{"formula": "a 6-atom Pt cluster on Si(111), with one CH3 on each top Si atom", "case": "lowest form found, unreacted with the surface", "xc": "DFT (PBEsol)", "remark": "the same calculation in r2SCAN+rVV10 missed its lab check; a larger cell may hold a lower, longer shape; includes a reaction with the surface; rests on an intact structure that is metastable against reacting with the surface", "binding energy per atom against isolated adatoms (positive if bound) [eV]": -0.65, "energy to detach one atom as an isolated adatom [eV]": -0.11}
{"formula": "Ni_6 on hydroxylated α-Al2O3(0001) (15.3 bridging OH nm⁻²)", "case": "lowest form found, unreacted with the surface", "xc": "rev-vdW-DF2", "remark": "the same calculation in r2SCAN+rVV10 missed its lab check; the program warned about an electronic state; a cluster changed between flat and heaped in this method; the flat form isn't level", "binding energy per atom against isolated adatoms (positive if bound) [eV]": 1.58, "energy per atom relative to the bulk metal [eV]": 1.98, "binding energy per atom against free atoms (positive if bound) [eV]": 2.89, "energy to split into adsorbed clusters of 4 and 2 atoms [eV]": 2.48, "energy to split into adsorbed clusters of 3 and 3 atoms [eV]": 2.97}
{"formula": "TiN(100)-supported Cu_4 cluster (bare support)", "case": "lowest form found, unreacted with the surface", "xc": "r2SCAN+rVV10", "remark": "this method missed its lab check", "binding energy per atom against isolated adatoms (positive if bound) [eV]": 0.88, "energy to detach one atom as an isolated adatom [eV]": 1.39, "energy per atom relative to the bulk metal [eV]": 1.30, "binding energy per atom against free atoms (positive if bound) [eV]": 2.83, "energy to split into adsorbed clusters of 2 and 2 atoms [eV]": 1.26}
{"formula": "a 4-atom Mo cluster on θ-TaN(0001), with a full layer of NH in the places of the next N", "case": "lowest form found, unreacted with the surface", "xc": "RPBE", "remark": "the same calculation in r2SCAN+rVV10 missed its lab check; rests on an intact structure that is metastable against reacting with the surface; an idealized termination", "binding energy per atom against isolated adatoms (positive if bound) [eV]": 1.00, "energy to detach one atom as an isolated adatom [eV]": 1.39, "energy per atom relative to the bulk metal [eV]": 2.51, "binding energy per atom against free atoms (positive if bound) [eV]": 3.14, "energy to split into adsorbed clusters of 2 and 2 atoms [eV]": 1.97}
{"formula": "Cu_4 cluster on α-cristobalite SiO2(101) (4.9 NH2/nm²)", "case": "lowest form found, unreacted with the surface", "xc": "rev-vdW-DF2", "remark": "the same calculation in r2SCAN+rVV10 missed its lab check; may include a change of the surface itself; the surface is metastable, as it has a lower form; the flat form isn't level", "binding energy per atom against isolated adatoms (positive if bound) [eV]": 1.26, "energy to detach one atom as an isolated adatom [eV]": 1.79, "energy per atom relative to the bulk metal [eV]": 1.56, "binding energy per atom against free atoms (positive if bound) [eV]": 2.04, "energy to split into adsorbed clusters of 2 and 2 atoms [eV]": 0.91}
{"formula": "adsorbed Al cluster of size n = 5 on Cu(111)", "case": "lowest form found, unreacted with the surface", "xc": "RPBE", "remark": "the same calculation in r2SCAN+rVV10 missed its lab check; a larger cell may hold a lower, longer shape", "binding energy per atom against isolated adatoms (positive if bound) [eV]": 0.43, "energy to detach one atom as an isolated adatom [eV]": 0.82, "energy per atom relative to the bulk metal [eV]": 0.09, "binding energy per atom against free atoms (positive if bound) [eV]": 3.07, "energy to split into adsorbed clusters of 3 and 2 atoms [eV]": 1.04}
{"formula": "adsorbed Ti cluster of size n = 4 on Ru(0001)", "case": "lowest form found, unreacted with the surface", "xc": "r2SCAN+rVV10", "remark": "this method missed its lab check", "binding energy per atom against isolated adatoms (positive if bound) [eV]": -0.12, "energy to detach one atom as an isolated adatom [eV]": -0.33, "energy per atom relative to the bulk metal [eV]": -0.88, "binding energy per atom against free atoms (positive if bound) [eV]": 5.76, "energy to split into adsorbed clusters of 2 and 2 atoms [eV]": -0.21}
{"formula": "Bi_4 on graphene", "case": "lowest form found, unreacted with the surface", "xc": "r2SCAN+rVV10", "remark": "this method missed its lab check", "binding energy per atom against isolated adatoms (positive if bound) [eV]": 1.91, "energy to detach one atom as an isolated adatom [eV]": 3.29, "binding energy per atom against free atoms (positive if bound) [eV]": 2.09, "energy to split into adsorbed clusters of 2 and 2 atoms [eV]": 3.18}